Task: estimate the PBEsol+D3 result for the copper aluminum telluride(110) surface (I4̄2d, tetragonal) (4.3 Å film).
Answer: ionization energy 5.48 eV

Task: estimate the rev-vdW-DF2 result for a freestanding sheet of Sn₂ZrSe₆ (C2/m, monoclinic) (1 layer).
Answer: ionization energy 6.03 eV

Task: estimate the DFT-PBEsol result for the NbLaBa₂O₆(010) surface (C2/m, monoclinic) (9.2 Å film).
Answer: ionization energy 4.85 eV

Q: What does DFT-r2SCAN give for the (010) surface of Nb2O5 (Pmmn) (6.4 Å film)?
A: The ionization energy is 6.08 eV.
As measured, Nb2O5 (phase not stated) has an ionisation energy of 7.79 eV.

Task: estimate the DFT (LDA) result for the HgCd₃MgTe₅(100) surface (Imm2, orthorhombic) (4.7 Å film).
Answer: ionization energy 5.55 eV

Q: What does DFT-PBE give for the wurtzite indium(III) antimonide(112̄0) surface (P6₃mc, hexagonal) (7.0 Å film)?
A: The ionization energy is 4.92 eV.
As measured, InSb (F-43m) has an ionisation energy of 4.77 eV (photothreshold).

Q: What does PBE+D3(BJ) give for a (101̄1)-oriented film of Zn₂CaSb₂ (about 14 Å thick, with Sn for the outermost Zn)?
A: The ionization energy is 3.67 eV.

Task: estimate the DFT-PBEsol result for the ordered GeSe₀.₅Te₀.₅(010) surface (Cm, monoclinic) (6.1 Å film).
Answer: ionization energy 4.80 eV

Task: estimate the HSE06@PBE result for the wurtzite magnesium selenide(101̄0) surface (3.7 Å film).
Answer: ionization energy 6.84 eV

Task: estimate the DFT (LDA) result for a freestanding sheet of SnSSe (C2/m, monoclinic) (1 layer).
Answer: ionization energy 6.29 eV

Task: estimate the PBE+D3(BJ) result for a freestanding sheet of 2H-tin(IV) sulfide (P3̄m1, trigonal) (4 layers).
Answer: ionization energy 6.62 eV
Experimentally, SnS2 (P-3m1) has an ionisation energy of 6.54 eV.

Q: What does DFT-HSE06 give for a freestanding sheet of Pd₃SeS₅ (remark: doubtful)?
A: The ionization energy is 6.75 eV.